DFT results

Q: What does r2SCAN+rVV10 with HSE06 band edges give for K(110) on Ca-terminated CaZrO₃(010) (orthorhombic perovskite type)?
A: The n-type Schottky barrier is 1.26 eV.

Task: estimate the r2SCAN+rVV10 with HSE06 band edges result for Ni(001) on YF3(111) (β-YF3 structure).
Answer: n-type Schottky barrier 3.97 eV

Task: estimate the r2SCAN+rVV10 with HSE06 band edges result for P63/mmc Ti2AlN(0001) on Pmc21 AlInN2(100) [wurtzite (11-20)] (remark: this method failed a lab check: a barrier's change between two metals on one substrate).
Answer: n-type Schottky barrier 0.22 eV and p-type Schottky barrier 2.30 eV

Task: estimate the r2SCAN with HSE06 band edges result for Sb on c-BN(110) (remark: this method failed its lab check).
Answer: n-type Schottky barrier 2.25 eV and p-type Schottky barrier 3.53 eV